First-principles data

compound & symmetry & case & method & remark & ionization potential [eV] & measured \\
\hline
Ge$_2$SnTe$_3$ & Cm, monoclinic & (010)-oriented surface, 6.5 Å film & DFT-LDA & - & 5.1 & - \\
hafnium(IV) silicate & F$\bar{4}$3m, cubic & (110)-oriented surface, 8.7 Å film & GGA-PBEsol & - & 5.9 & - \\
AlInSeTe & - & nanosheet & LAK & doubtful & 5.4 & - \\
beta-gallium sesquioxide & C2/m, monoclinic & (110)-oriented surface, 12.0 Å film & PBE+D3(BJ) & - & 6.8 & - \\
α-PbO2-type GeO2 & Pbcn & (100) surface, 4.3 Å film & r2SCAN meta-GGA & - & 8.5 & - \\
Hg$_3$SeTe$_2$ & I$\bar{4}$m2, tetragonal & (100)-oriented surface, 4.5 Å film & GGA-PBE & - & 5.0 & - \\
PbSO3 & P21/m & (010) surface, 5.3 Å film & r²SCAN+rVV10 & - & 6.4 & - \\
cubic gallium monoarsenide & - & (110)-oriented surface, 6.1 Å film & DFT-LDA & - & 5.2 & ionisation energy 5.56 eV (single crystal, (110) face, cleaved surface, photoelectric yield) \\